DFT results

[DFT-r2SCAN] CrNi₁₄Zn (No. 123): density of electronic states at ε_F = 0.97 per eV per atom
[DFT-r2SCAN] AuFeNNi₂ (No. 123): total DOS at the Fermi energy calculated with SOC = 0.59 per eV per atom
[DFT-r2SCAN] F₅Fr₂Pd (No. 123): average electron effective mass = 0.80 m_0
[DFT-r2SCAN] AuZnIn (F-43m): imaginary dielectric function ε_2 (interband only) at 3 eV = 11, imaginary dielectric function ε_2 (interband only) at 5 eV = 3.9
[r2SCAN+rVV10] BaCd₂Sb₂ (No. 164): energy above the ground-state hull = 0.0 meV/atom, atomisation energy per atom = 2.78 eV/atom, volumetric mass density = 6.26 g cm⁻³, formation energy E_f calculated with spin–orbit coupling (SOC) = -0.683 eV/atom
[r2SCAN+U] Ba₅O₁₄V₅ (No. 5): valence-band hole effective mass at an angle of 4° to a = 1.4 m_0, m_h* (∥ b) = 3.6 m_0, hole effective mass m_h* at 4° from the (001) normal = 27 m_0
[DFT-HSE06] MgO₁₅V₆ (No. 1): maximum absolute site-projected moment within V spheres = 0.71 μB
[DFT-r2SCAN] O₉Sr₄Ta₂ (No. 60): formation enthalpy = -3.19 eV/atom